DFT results

[r²SCAN+rVV10] Cd(10-10)–1L-MoSSe (Se side down) interface: change of vacuum level on adding the sheet = 0.857 eV
[r²SCAN+rVV10] Zn(10-10)–1L-α-In2Se3 (octahedral In down) interface: change of vacuum level on adding the sheet = -0.523 eV
[r²SCAN+rVV10] Zn(10-10)–1L-PtSe2 interface: change of vacuum level on adding the sheet = 0.428 eV